Calculated properties

Calculations on the reaction O-[C4H12NSi]* + Ru(EtCp)2 → O-Ru(EtCp)* + [C4H12NSi]EtCp (Ru(EtCp)2 = bis(ethylcyclopentadienyl)ruthenium) at a full inhibitor layer of bis(dimethylamino)dimethylsilane (bound by SiMe2(NMe2)2 + H* → SiC4H12N* + C2H7N; 2.1 per nm²), less one molecule per cell, on amorphous SiO2 with 4.1 OH/nm² (supercell area of 1.45 nm²) with r²SCAN+rVV10 (remark: an unconfirmed saddle; one patch of a glass that a learned potential made; the reference layer relaxed to a lower form; the slab has a lower form) yield a Bader atomic charge of the O atom taking part in the reaction, at the transition state of -1.63 e, a Bader atomic charge of the Si atom taking part in the reaction, at the transition state of 2.99 e, a Bader atomic charge of the Ru atom taking part in the reaction, at the transition state of 0.76 e and a Bader atomic charge of the C atom taking part in the reaction, at the transition state of -0.46 e.